Simulation summary

We ran r2SCAN+rVV10 on a surface Si atom (bonded to 3 Co and 3 Si, and to Sn of the adsorbate; 0.1 Å below the adsorbate-free surface's top heavy atom) beside intact adsorbed SnCl4 on clean Si-Co-Si trilayer-terminated CoSi₂(111) (adsorbate coverage of 0.91 per nm²) (remark: partly dissociated, with a bond stretched by over 18%; at best metastable, as a reacted form is lower) and found that its min. Si-Co bond distance is 2.22 Å, its longest Si–Co bond length is 2.26 Å, its minimum Si–Si bond length is 2.52 Å, its largest bond length d(Si–Si) is 2.54 Å and its distance from surface Si to the bonded Sn atom of the adsorbate is 2.63 Å.